Computed values

At the transition-state theory on rev-vdW-DF2//r2SCAN+rVV10 level, tricarbonyl(trimethylenemethane)ruthenium adsorbed on a full inhibitor layer of 1-hexene (bound by BuCHCH2 → C6H11* + ½ H2; 2.7 per nm²) on bare copper(111) (in-plane cell area 1.48 nm², pressure of the gas 10 Pa) (remark: not checked against measurements; with estimated vibrations) shows a log10 of the fractional coverage of physisorbed or chemisorbed intact molecules in equilibrium with the gas at 250 °C, not counting reactions of -8.4. According to HSE06-D3(BJ)//r2SCAN+rVV10, the reaction C6H6O3P* + H* → PhPO3H2 at a full inhibitor layer of phenylphosphonic acid (bound by PhPO3H2 + OH* → PC6H5O3* + H* + H2O; 3.3 per nm²) on a-HfO2 slab with 6.7 surface OH per nm² (1.19 nm² of surface per supercell) (remark: r2SCAN+rVV10 missed its lab check on layers' densities and losses; one patch of a glass that a learned potential made) has a reaction energy after desorption of the gaseous product of 4.53 eV. At the transition-state theory on rev-vdW-DF2//r2SCAN+rVV10 level, MoO2Cl2 adsorbed on a full inhibitor layer of bis(dimethylamino)dimethylsilane (bound by SiMe2(NMe2)2 → SiC4H12N* + C2H6N*; 1.3 per nm²) on bare cubic TaN(100), distorted (1.54 nm² cell, gas at 10 Pa) (remark: not checked against measurements; its electronic state is in doubt; the ideal slab's distortion is peculiar to this cell; with estimated vibrations) shows a log10 of the fractional coverage of physisorbed or chemisorbed intact molecules in equilibrium with the gas at 400 °C, not counting reactions of 0.0. According to transition-state theory on rev-vdW-DF2//r2SCAN+rVV10, the reaction Hf(NMe2)4 → Hf(NMe2)3* + NMe2* (Hf(NMe2)4 = tetrakis(dimethylamido)hafnium) at a full inhibitor layer of pyridine (bound by pyridine → C5H4N* + H*; 2.0 per nm²) on amorphous MoO3 with 4.1 OH per nm² (a model of molybdenum's native oxide) (1.46 nm² cell, gas at 10 Pa) (remark: not checked against measurements; a structure isn't fully relaxed; a surface atom is drawn up, over an unknown barrier; from a constrained structure, not a true saddle; its electronic state is in doubt; one patch of a glass that a learned potential made; the product can fall back, so it assumes a further step that takes 1 s; with estimated vibrations) has a log10 of the site-normalized net reaction rate in s⁻¹ at 150 °C, with competing channels neglected of 0.9, a log10 of the site-normalized net reaction rate in s⁻¹ at 250 °C, with competing channels neglected of -2.4 and a log10 of the site-normalized net reaction rate in s⁻¹ at 350 °C, with competing channels neglected of -4.5.